Simulation summary

According to r²SCAN+rVV10, rock-salt-structured MgO with Mg-site Be substitution (2 in 16 f.u.) (one SQS realization, (111) film epitaxially clamped to TiN, SG P1, axes pseudocubic, a ≤ b ≤ c) (remark: this method missed its lab check; r2SCAN+rVV10 missed a lab check of how strain shifts anatase's soft mode) has a relative contribution of the soft mode to the lattice dielectric constant along a of 0.09.
At the detailed balance with unit sticking on rev-vdW-DF2 level, CO adsorbed on Al/Cu-terminated θ-CuAl2(101) (remark: this method missed its lab check on binding energies) shows a log₁₀ of the desorption rate coefficient in s⁻¹ at 200 °C of 9.4, a log₁₀ of the desorption rate coefficient in s⁻¹ at 300 °C of 10.6 and a log₁₀ of the desorption rate coefficient in s⁻¹ at 400 °C of 11.4.
At the HSE06 level, a Co(Ge) center in Ge (at the measured lattice, charge 0, spin 1/2, about C3v symmetry, nucleus: Ge with 4 Ge at 2.44 to 2.45 Å, 6.17 Å from the atom with the most spin, mean of 3 alike) (remark: may be spin-contaminated) shows a local spin population from Voronoi analysis of 0.009 electrons, a net s-electron spin within the atom's projector augmented-wave sphere of 0.003 electrons and a l = 1 component of the spin population in the atom's PAW sphere of 0.003 electrons.
At the PBEsol level, the band of the symmetric C-H stretch of CH3 bonded to N (mixed with the C-H stretch of CH2 bonded to C and N; one mode per cell) at the reacting site before the step N-Hf(NH2)(NEtMe)2* + NH3 → N-Hf(NH2)2(NEtMe)* + HNEtMe (earlier: Hf(NEtMe)4 binds at N-H and loses NEtMe as HNEtMe, then NH3 replaces the grafted group's NEtMe with NH2, releasing HNEtMe) on (0001)-oriented β-Si3N4 with 6.0 NH2 and 6.0 NH surface species per nm² (supercell cross-section 1.5 nm²) (remark: such values missed their lab check in r2SCAN+rVV10) shows a harmonic frequency of 2842 cm-1.
According to r²SCAN+rVV10 on r²SCAN geometries, the recoil ejection of HfF from the surface of rearranged form of amorphous HfO2 with F, then modified (O replaced by 2 F: 3.3 per nm²) (kick away from the surface along its normal, on HfF as a whole, 1 Hf-O and 5 Hf-F anchoring bonds, Hf 2.21 Å below the topmost atom, 1.19 nm² cell, 0 K) (remark: not checked against measurements; a learned potential made the glass) has an unrelaxed removal energy of neutral HfF (all atoms fixed) of 22.05 eV.
According to HSE06 ΔSCF on r²SCAN+rVV10 geometries, a surface O atom (bonded to 2 Ti, and to Zr of the adsorbate; 1.2 Å below the adsorbate-free surface's top heavy atom; one of 2 alike) beside intact adsorbed ZrCl4 on hydroxylated anatase TiO2 (001) facet with 4.7 singly coordinated OH groups per nm² (adsorption density 0.78 nm⁻²) (remark: its lab check passed, but had no case like this; the real surface's full reconstruction is left out) has a binding energy Eb of the oxygen 1s level with respect to the vacuum level of the surface without adsorbates (calibrated to one measured line) of 535.55 eV and a XPS chemical shift of O 1s from the substrate component of -0.21 eV.
At the PBEsol level, VSi2 (P6222) (C40 structure, uniaxial tension along [10-10], all other stress components relaxed) (remark: not checked against measurements) shows a nominal tensile strain at the stress maximum of 16.2 %.
According to HSE06-D3(BJ)//r²SCAN+rVV10, the etch step (*O)2SiF2 + HF(g) + HF(g) → (*O)SiF3 + *OH + HF(g) (HF breaking the Si-O back bond, with a second HF as the proton's relay; once the site has reacted with 1 HF) on a-SiO2 (4.1 F/nm²) (at the Si atom initially bonded to two F (1.56, 1.57 Å) and two O (1.60, 1.60 Å), 1.60 Å bond cleaved, 1.45 nm² surface cell) (remark: one edge is a state of the slab's back; one patch of a glass that a learned potential made; one site of one small amorphous model; the surface is metastable, as it has a lower form) has a lowest unoccupied energy level of the slab relative to vacuum after the reaction step and removal of any gaseous product of -1.96 eV.
According to PBEsol ΔSCF on r²SCAN+rVV10 geometries, a C atom (bonded to 3 H and Ga; one of 2 alike) of intact adsorbed GaMe3 on bare amorphous Al2O3 (coverage 0.90 per nm²) (remark: not checked against measurements; one small patch, and a learned potential made the glass; partly dissociated, with a bond stretched by over 18%; at best metastable, as a reacted form is lower) has a C 1s binding energy shift with respect to C bound to 3 H and one Ga in gaseous trimethylgallium of 0.05 eV.
According to r²SCAN+rVV10, a C atom (in C6H14NSi; bonded to H, N and 2 C; one of 2 alike) of reacted SiH3(NiPr2) (split into C6H14NSi (on Ta) and 3 × H (on Ta)) on bare Ta(110) (coverage 0.81 per nm²) (remark: other products may be lower) has a length of the C–H bond of 1.10 Å, a length of the C–N bond of 1.48 Å, a bond distance R(C–C) of 1.52 Å and a vertical distance above the highest heavy atom of the adsorbate-free surface of 4.0 Å.
According to TASK, O-vacancy defect near the interface between HfO2 and GaN(0001) (HfO2/GaN interface #2 (N-polar, (000-1)), 1.5 Å on the amorphous HfO2 side, bonded to 3 Hf) (remark: one site in one model; the defect moves or rebonds away from this site; the same calculation in HSE06 missed its lab check) has a U_eff (q = 0) of 1.68 eV and a U_eff (q = -1) of 0.16 eV.
According to PBEsol ΔSCF on r²SCAN geometries, the (Ca(Al) + Hf(Al)) complex in AlN (charge 0, atom: N with 2 Al at 1.85 Å, 1 Hf at 1.98 Å and 1 Ca at 2.23 Å, 2.0 Å from the defect) (remark: such values missed their lab check) has an EB(N 1s) − EB(N 1s, perfect crystal) of -0.43 eV.
At the transition-state theory with Eckart tunneling on PW6B95-D3(BJ)//ωB97X-D3(BJ) level, the gas-phase oxidative addition Ru(CH2CHCHCH2)(CO)2 + CH3CH2I → Ru(CH2CHCHCH2)(C2H5)I(CO)2 (remark: the same calculation in ωB97M-V missed its lab check on rates; may be far slower at low pressure; backside and radical paths weren't searched) shows a log₁₀ of the second-order rate constant (cm³ molecule⁻¹ s⁻¹) in the infinite-pressure limit at 100 °C of -23.5, a log₁₀ of the second-order rate constant (cm³ molecule⁻¹ s⁻¹) in the infinite-pressure limit at 200 °C of -21.9, a log₁₀ of the second-order rate constant (cm³ molecule⁻¹ s⁻¹) in the infinite-pressure limit at 300 °C of -20.8 and a log₁₀ of the second-order rate constant (cm³ molecule⁻¹ s⁻¹) in the infinite-pressure limit at 400 °C of -20.0.
According to RPBE//rev-vdW-DF2, atomic iodine on the (111) surface of iridium precovered with 1.9 ethylcyclopentadienyl groups per square nanometer (cell cross-section 1.61 nm^2) (remark: the same calculation in rev-vdW-DF2 missed its lab check on clean surfaces) has a binding energy to the surface (negative if bound) of -2.01 eV.
According to PBEsol on HSE06 geometries, a Si dangling bond (backed by two Si and one O) with added NH2 (charge 0; 0.4 Å into the amorphous HfO2 from the interface; nearest its centre are N at 0.3 Å, H at 1.0 Å and H at 1.1 Å) in a stack of Si(001) with an overlayer of HfO2 (remark: atoms' shifts narrowly missed their lab check; one small model of the interface) has an initial-state contribution to the defect-induced Si 2p binding-energy shift of an atom 4.9 Å from the defect's center of -0.06 eV.
At the PBE0-D3(BJ)//ωB97X-D3(BJ) level, H⁻ formation from gaseous SbH2(NiPr2) by electron-induced ion-pair dissociation, leaving SbH(NiPr2)⁺ (remark: not checked against measurements) shows a thermochemical threshold at 0 K of 8.38 eV.